Calculated properties

Q: What does PBEsol ΔSCF on HSE06 geometries give for an O atom (bonded to 1 Si at 1.61 Å and 1 Hf at 2.14 Å with an angle of 125°; 0.7 Å into the amorphous SiO2 from the interface) in a stack of orthorhombic HfO2(100)/amorphous SiO2 stack (remark: atoms' shifts narrowly missed their lab check; one small model of the interface; includes this model's interface dipole)?
A: The ΔEB(O 1s) relative to the average in the orthorhombic HfO2 interior is -0.33 eV, the initial-state part of the O 1s shift (relative to the mean line inside the orthorhombic HfO2) is -0.92 eV and the final-state (screening) part of the O 1s shift (relative to the mean line inside the orthorhombic HfO2) is 0.59 eV.

Q: What does LAK ΔSCF on r2SCAN geometries give for an O atom (neighbours Ga at 1.81 Å (which has 4 O), Ga at 1.84 Å (4 O), In at 2.20 Å (6 O); 2.38 Å from the defect) at interstitial H (charge -1; as H on metal; nearest metals In at 1.7 Å, Ga at 2.5 Å, Ga at 2.6 Å, Ga at 3.3 Å and Ga at 3.3 Å) in amorphous multicomponent oxide with In, Ga and Zn cations in a mole ratio of 2:2:1 (remark: not checked against measurements; a learned potential made the glass; the structure isn't a minimum in HSE06; usually not the lowest form at this charge; without the cell's charged background, about 0.2 eV higher per unit of positive charge)?
A: The O 1s core-level shift (CLS) from the mean O binding energy in the pristine film is -0.03 eV.

Task: estimate the r2SCAN ΔSCF on HSE06 geometries result for an O atom (bonded to 3 Zr at 2.08 to 2.31 Å; 5.2 Å from the defect's centre; 4.5 Å into the amorphous ZrO2 from the interface) at an O vacancy (charge +1; spin moment 1 μB; 1.7 Å into the amorphous ZrO2 from the interface) in a stack of amorphous ZrO2 on an amorphous Al2O3 substrate (remark: atoms' shifts narrowly missed their lab check; one small model of the interface; the mean of any spin-split line; includes a wider rearrangement of the stack; the carrier is trapped on other atoms nearby).
Answer: O 1s CLS vs. mean BE inside defect-free a-ZrO2 0.26 eV

Q: What does r2SCAN ΔSCF give for an O atom (neighbours In at 2.01 Å (which has 5 O), In at 2.09 Å (6 O), In at 2.11 Å (6 O)) in low-density amorphous InGaZnO4 (4.75 g/cm³) (defect-free, melt-quenched sample 6) (remark: not checked against measurements; a learned potential made the glass)?
A: The O 1s core-level shift (CLS) from the mean O binding energy in the pristine film is -0.14 eV.

Task: estimate the HSE06 ΔSCF result for an O atom (bonded to 2 Si at 1.66 to 1.87 Å with an angle of 118°; 2.8 Å from the defect's centre; 1.3 Å into the amorphous SiO2 from the Si/SiO2 interface at the channel's upper face) at a Si dangling bond (backed by three Si) (charge -1; 0.5 Å into the Si from the Si/SiO2 interface at the channel's upper face) in a stack of (001) silicon with HfO2 over a nitrogen-containing SiO2 interlayer (remark: atoms' shifts narrowly missed their lab check; one small model of the interface).
Answer: O 1s core-level shift relative to the mean binding energy inside the defect-free amorphous SiO2 on the channel's upper face -2.56 eV

Task: estimate the PBEsol ΔSCF on r2SCAN+rVV10 geometries result for an O atom (in C4CoO4; bonded to C, and to Si of the surface) of reacted Co2(CO)8 (split into 2 × C4CoO4 (on Co and Si)) on bare CoSi2(111), ending in a Si-Co-Si trilayer (coverage 0.91 per nm²) (remark: not checked against measurements; other products may be lower).
Answer: chemical shift ΔEb of the O 1s photoelectron line against its mean position for the different C-bonded O atoms in Co2(CO)8 vapour, on adding the substrate's work function before adsorption -2.32 eV

Q: What does LAK ΔSCF on r2SCAN geometries give for an O atom (neighbours Ga at 1.88 Å (which has 4 O), In at 2.12 Å (5 O), In at 2.27 Å (6 O), In at 2.51 Å (5 O); 2.84 Å from the defect) at an O vacancy holding one H (charge +1; as H on metal; the missing O was bonded to 3 In and 1 Ga; nearest metals In at 2.0 Å, Ga at 2.0 Å, In at 2.7 Å, In at 3.3 Å and Ga at 3.6 Å) in amorphous multicomponent oxide with In, Ga and Zn cations in a mole ratio of 2:1:1 (remark: not checked against measurements; a learned potential made the glass; without the cell's charged background, about 0.2 eV higher per unit of positive charge)?
A: The O 1s core-level shift (CLS) from the mean O binding energy in the pristine film is 0.58 eV.

Task: estimate the PBEsol ΔSCF on HSE06 geometries result for an O atom (bonded to 2 Si at 1.58 to 1.84 Å with an angle of 115°; 1.8 Å from the defect's centre; 3.0 Å into the amorphous SiO2 from the interface at the Si face (0001) of 4H-SiC) at a Si dangling bond (backed by three O) (charge -1; 4.7 Å into the amorphous SiO2 from the interface at the Si face (0001) of 4H-SiC) in a stack of SiO2/4H-SiC stack with (0001) and (000-1) interfaces (remark: atoms' shifts narrowly missed their lab check; one small model of the interface).
Answer: O 1s CLS vs. mean BE inside defect-free a-SiO2 -2.58 eV, initial-state contribution to the O 1s core-level shift relative to the mean line position inside defect-free amorphous SiO2 -1.87 eV and screening contribution to the O 1s binding-energy shift with respect to the average inside the a-SiO2 without the defect -0.71 eV

Q: What does HSE06 ΔSCF give for an O atom (bonded to 1 H at 0.97 Å and 2 Al at 1.83 to 1.91 Å; bonded to the added H; 2.6 Å into the amorphous Al2O3 from the interface) at an O vacancy with added 2 H (charge +2; 1.2 Å into the amorphous Al2O3 from the interface) in a stack of amorphous Al2O3 on an amorphous InGaZn4O7 substrate (remark: atoms' shifts narrowly missed their lab check; one small model of the interface; includes a wider rearrangement of the stack)?
A: The ΔEB(O 1s) relative to the same atom in the defect-free system is 2.46 eV.

Task: estimate the r2SCAN ΔSCF on r2SCAN+rVV10 geometries result for an O atom (in C9H17N2O3Zr; bonded to O and C; one of 2 alike) of the adsorbed product of the step O-Zr(C5H5)(NMe2)2* + O3 → O-Zr(NMe2)2(C5H5O3)* (earlier: ZrCp(NMe2)3 binds at O-H and loses NMe2 as HNMe2) on hydroxylated m-ZrO2(-111) at a bridging OH coverage of 4.5 nm⁻² (adsorbate coverage of 0.75 per nm²) (remark: not checked against measurements; the product may have lower forms; less sure, as electrons probably drifted into a level that the hole pulls down).
Answer: O 1s BE shift (reference: O attached to O in O3 vapor) -3.68 eV and final-state contribution ΔE_final to the O 1s BE shift from O bonded to a neighboring O in gaseous O3 -2.04 eV

Task: estimate the PBEsol ΔSCF on HSE06 geometries result for an O atom (bonded to 2 Si at 1.61 to 1.62 Å with an angle of 170°; 2.3 Å from the defect's centre; 2.1 Å into the amorphous SiO2 from the interface) at an O vacancy (charge 0; 0.2 Å into the amorphous SiO2 from the interface) in a stack of model 2 of the SiO2/Si(001) interface (remark: atoms' shifts narrowly missed their lab check; one small model of the interface).
Answer: ΔEB(O 1s) relative to the same atom in the defect-free system -0.26 eV, O 1s ΔBE, initial-state part (with defect minus without, same atom) 0.14 eV and final-state (screening) contribution to the O 1s binding energy shift relative to the same atom in the defect-free structure -0.40 eV

Task: estimate the r2SCAN ΔSCF on HSE06 geometries result for an O atom (bonded to 1 Si at 1.62 Å and 2 In at 2.25 to 2.32 Å; 4.1 Å from the defect's centre; 0.5 Å into the amorphous InGaZnO4 from the interface) at an O vacancy with added H (charge +1; 2.8 Å into the amorphous SiO2 from the interface) in a stack of amorphous SiO2 on amorphous InGaZnO4 (model 2) (remark: atoms' shifts narrowly missed their lab check; one small model of the interface; atoms move off their sites).
Answer: O 1s CLS vs. mean BE inside defect-free a-InGaZnO4 1.06 eV

Task: estimate the r2SCAN ΔSCF result for a Sn-for-Si substitution complexed with an O interstitial in α-quartz SiO2 (charge -2, atom: O with 2 Si at 1.81 to 1.90 Å, 1 Sn at 2.04 Å and 1 O at 2.25 Å, part of the defect) (remark: such values missed their lab check).
Answer: O 1s core-level binding energy shift from the defect-free crystal -3.80 eV, initial-state contribution to the O 1s core-level shift relative to the perfect crystal -2.93 eV and final-state term of the O 1s CLS (referenced to the defect-free bulk) -0.87 eV

Q: What does r2SCAN ΔSCF give for an O atom (bonded to 3 Zr at 2.02 to 2.16 Å; 3.9 Å into the amorphous ZrO2 from the electrode's outer plane) in a stack of TiN(001)/a-ZrO2/TiN(001) stack with 5.2 extra O atoms per nm² (remark: atoms' shifts narrowly missed their lab check; one small model of the interface; the shift's zero is unsure by a few tenths of an eV)?
A: The oxygen 1s binding energy minus its average over the amorphous ZrO2 region 3 to 5.5 Å away from the metal is -0.08 eV.

Task: estimate the r2SCAN ΔSCF result for an O atom (bonded to 3 Hf at 2.08 to 2.27 Å; 2.3 Å from the defect's centre; 4.7 Å into the monoclinic HfO2(010) from the electrode's outer plane) at an O vacancy (4.3 Å into the monoclinic HfO2(010) from the electrode's outer plane) in a stack of monoclinic HfO2(010) slab contacted on both sides by TiN(001), with a surplus of 3.7 O atoms nm⁻² (remark: atoms' shifts narrowly missed their lab check; one small model of the interface; includes a wider rearrangement of the stack).
Answer: ΔEB(O 1s) relative to the same atom in the defect-free system -0.03 eV

Q: What does HSE06 ΔSCF on r2SCAN geometries give for an O atom (of a hydroxyl; neighbours In at 2.11 Å (which has 5 O), In at 2.14 Å (6 O); H at 0.988 Å; 0.99 Å from the defect) at interstitial H (charge +1; as a hydroxyl; nearest metals In at 2.4 Å, In at 2.6 Å, In at 2.8 Å, In at 2.9 Å and In at 3.4 Å) in amorphous In-Ga-Zn oxide (In:Ga:Zn = 3:1:2) (remark: a learned potential made the glass; without the cell's charged background, about 0.2 eV higher per unit of positive charge)?
A: The O 1s core-level shift (CLS) from the mean O binding energy in the pristine film is 1.08 eV.

Task: estimate the HSE06 ΔSCF on r2SCAN geometries result for Au on Zn's site in wurtzite ZnO [P63mc] (charge +1, atom: O with 3 Zn at 2.00 to 2.08 Å and 1 Au at 2.06 Å, 2.1 Å from the defect) (remark: such values missed their lab check).
Answer: O 1s core-level binding energy shift from the defect-free crystal 0.92 eV

Task: estimate the RPBE ΔSCF on r2SCAN+rVV10 geometries result for an O atom (bonded to 2 O) of intact adsorbed O3 on Ir(111), with a quarter layer of O in fcc hollows (2×2) (coverage 0.98 per nm²) (remark: not checked against measurements; at best metastable, as a reacted form is lower).
Answer: core-level O 1s binding-energy shift (relative to O bonded to 2 O in gaseous O3, after adding the adsorbate-free surface's work function) -8.91 eV

Q: What does HSE06 ΔSCF on r2SCAN geometries give for an O atom (neighbours Ga at 1.84 Å (which has 4 O), In at 2.04 Å (6 O), In at 2.13 Å (6 O); 2.95 Å from the defect) at an O vacancy holding one H (charge +1; as H on metal; the missing O was bonded to 1 In and 2 Ga; nearest metals Ga at 1.8 Å, In at 2.2 Å, Ga at 2.9 Å, Ga at 3.4 Å and Ga at 3.6 Å) in amorphous multicomponent oxide with In, Ga and Zn cations in a mole ratio of 2:3:1 (remark: not checked against measurements; a learned potential made the glass; includes a lasting rearrangement of the glass; without the cell's charged background, about 0.2 eV higher per unit of positive charge)?
A: The O 1s core-level shift (CLS) from the mean O binding energy in the pristine film is -0.31 eV.

Q: What does HSE06 ΔSCF give for an O atom (bonded to 2 Ga at 1.88 to 2.13 Å, 1 Al at 1.94 Å and 1 In at 2.42 Å; 2.8 Å from the defect's centre; 0.2 Å into the amorphous InGa3Zn2O8 from the interface) at an O vacancy with added Cl (charge +1; 0.8 Å into the amorphous InGa3Zn2O8 from the interface) in a stack of amorphous Al2O3 on an amorphous InGa3Zn2O8 substrate (remark: atoms' shifts narrowly missed their lab check; one small model of the interface)?
A: The ΔEB(O 1s) relative to the same atom in the defect-free system is 0.56 eV.

Q: What does r2SCAN ΔSCF on r2SCAN+rVV10 geometries give for an O atom (bonded to C, and to Al of the surface) of intact adsorbed butanal on amorphous Al2O3 with a surface OH density of 7.2 nm⁻² (adsorbate coverage of 0.90 per nm²) (remark: not checked against measurements; one small patch, and a learned potential made the glass; the surface is metastable, as it has a lower form; less sure, as electrons probably drifted into a level that the hole pulls down)?
A: The core-level O 1s binding-energy shift (relative to O bonded to C in gaseous butanal) is 0.55 eV and the final-state (screening) part of the O 1s shift (relative to O bonded to C in gaseous butanal) is -1.33 eV.

Q: What does HSE06 ΔSCF on r2SCAN geometries give for an O-for-N substitution complexed with a N vacancy defect in wurtzite AlN [P63mc] (charge -2, atom: O with 3 Al at 1.80 to 1.90 Å, part of the defect) (remark: such values missed their lab check)?
A: The O 1s core-level binding energy shift relative to substitutional O on the N site in charge state +1 is -2.85 eV.

Task: estimate the RPBE ΔSCF on r2SCAN+rVV10 geometries result for an O atom (bonded to H and C, and to Cu of the surface) of intact adsorbed BuOH on bare Cu(111) (coverage 1.14 per nm²) (remark: not checked against measurements).
Answer: core-level O 1s binding-energy shift (relative to O bonded to H and C in gaseous BuOH, after adding the adsorbate-free surface's work function) -1.15 eV

Task: estimate the r2SCAN ΔSCF on r2SCAN+rVV10 geometries result for an O atom (in OH; bonded to H, and to Si of the surface; accepting an H bond from N) of reacted H2O (split into OH (on Si) and H (on N)) on amorphous Si3N4 with 4.3 F and 4.3 NH per nm² (adsorbate coverage of 0.86 per nm²) (remark: not checked against measurements; one small patch, and a learned potential made the glass; the surface is metastable, as it has a lower form; other products may be lower).
Answer: oxygen 1s core-electron binding energy shift (ΔCEBE) from O bonded to 2 H in gaseous H2O -1.26 eV, initial-state O 1s chemical shift referenced to O bonded to 2 H atoms in the free H2O molecule 1.02 eV and final-state term of ΔBE(O 1s) vs. gas-phase H2O (reference O bonded to 2 H) -2.28 eV

Task: estimate the LAK ΔSCF on r2SCAN geometries result for an O atom (neighbours Ga at 1.82 Å (which has 4 O), In at 2.13 Å (5 O), In at 2.34 Å (6 O); 3.25 Å from the defect) at an O vacancy holding two H (charge 0; as two H on metals; the missing O was bonded to 2 In and 1 Ga; nearest metals Ga at 1.9 Å, In at 2.1 Å, In at 2.2 Å, Ga at 3.6 Å and In at 3.7 Å) in amorphous ternary oxide containing indium and gallium in a mole ratio of 1 to 1 (remark: not checked against measurements; a learned potential made the glass).
Answer: O 1s core-level shift (CLS) from the mean O binding energy in the pristine film -0.34 eV

Task: estimate the r2SCAN ΔSCF on HSE06 geometries result for an O atom (bonded to 2 Si at 1.65 to 1.66 Å with an angle of 148°; 3.7 Å from the defect's centre; 0.2 Å into the Si0.75Ge0.25 from the interface) at interstitial H (charge -1; 3.4 Å into the Si0.75Ge0.25 from the interface) in a stack of SiO2 on Si0.75Ge0.25(001) strained to Si (remark: atoms' shifts narrowly missed their lab check; one small model of the interface; the alloy is an ordered stand-in).
Answer: ΔEB(O 1s) relative to the same atom in the defect-free system -0.34 eV

Task: estimate the LAK ΔSCF on r2SCAN geometries result for an O atom (neighbours In at 2.04 Å (which has 5 O), In at 2.09 Å (6 O), In at 2.20 Å (6 O); 2.33 Å from the defect) at interstitial H (charge -1; as H on metal; nearest metals In at 1.8 Å, In at 2.3 Å, In at 2.5 Å, In at 2.5 Å and In at 3.2 Å) in amorphous In2O3 (remark: not checked against measurements; a learned potential made the glass; usually not the lowest form at this charge; without the cell's charged background, about 0.2 eV higher per unit of positive charge).
Answer: O 1s core-level shift (CLS) from the mean O binding energy in the pristine film -0.59 eV

Q: What does HSE06 ΔSCF on r2SCAN geometries give for an O atom (neighbours Ga at 1.84 Å (which has 3 O), Zn at 1.96 Å (4 O), In at 2.07 Å (6 O); 3.0 Å from the defect) at an O vacancy (charge 0; the missing O was bonded to 1 Ga and 2 Zn; nearest metals Zn at 1.5 Å, Ga at 1.6 Å, Zn at 1.8 Å, Zn at 3.4 Å and In at 3.6 Å) in amorphous multicomponent oxide with In, Ga and Zn cations in a mole ratio of 1:1:4 (remark: not checked against measurements; a learned potential made the glass)?
A: The O 1s core-level shift (CLS) from the mean O binding energy in the pristine film is -0.57 eV.

Q: What does PBEsol ΔSCF on r2SCAN+rVV10 geometries give for an O atom (bonded to Ru, and to Si of the surface; one of 2 alike) of intact adsorbed RuO4 on H–Si(111) (one Si–H bond per top-layer atom) (adsorbate coverage of 0.87 per nm²) (remark: not checked against measurements; at best metastable, as a reacted form is lower; a bond of the surface opens; less sure, as electrons probably drifted into a level that the hole pulls down)?
A: The EB(O 1s) − EB(O 1s, O bonded to Ru in RuO4 gas) is -3.65 eV.

Q: What does r2SCAN ΔSCF give for the O atom (of those within 4 Å) whose 1s level changes most at an O vacancy holding one H (charge +1) in amorphous ternary oxide containing indium and zinc in a mole ratio of 5 to 1 (remark: not checked against measurements; a learned potential made the glass; without the cell's charged background, about 0.2 eV higher per unit of positive charge)?
A: The O 1s XPS binding-energy shift from the element's mean in the defect-free film (6-site average) is 0.26 eV, the lowest of 6 site-resolved oxygen 1s binding-energy shifts, with the oxygen mean in the defect-free film taken as zero is -0.21 eV and the Eb(O 1s, highest of 6 sites) − Eb(O 1s, defect-free film mean) is 0.71 eV.

Q: What does r2SCAN ΔSCF give for an O atom (neighbours Zn at 1.87 Å (which has 4 O), Zn at 1.92 Å (4 O), In at 2.12 Å (5 O); 3.22 Å from the defect) at an O vacancy (charge +2; the missing O was bonded to 1 In, 1 Ga and 2 Zn; nearest metals Zn at 2.4 Å, Zn at 2.4 Å, Ga at 2.6 Å, Zn at 3.3 Å and Ga at 3.4 Å) in amorphous multicomponent oxide with In, Ga and Zn cations in a mole ratio of 1:1:2 (remark: not checked against measurements; a learned potential made the glass; includes a lasting rearrangement of the glass; without the cell's charged background, about 0.2 eV higher per unit of positive charge)?
A: The O 1s core-level shift (CLS) from the mean O binding energy in the pristine film is -0.94 eV.

Task: estimate the LAK ΔSCF on r2SCAN geometries result for an O atom (neighbours Zn at 1.93 Å (which has 4 O), Zn at 1.94 Å (4 O), Zn at 1.96 Å (4 O), Zn at 2.06 Å (5 O); 3.55 Å from the defect) at an O vacancy (charge 0; the missing O was bonded to 4 Zn; nearest metals Zn at 1.5 Å, Zn at 1.6 Å, Zn at 2.3 Å, Zn at 2.4 Å and Zn at 3.6 Å) in amorphous ternary oxide containing gallium and zinc in a mole ratio of 1 to 5 (remark: not checked against measurements; a learned potential made the glass).
Answer: O 1s core-level shift (CLS) from the mean O binding energy in the pristine film -0.51 eV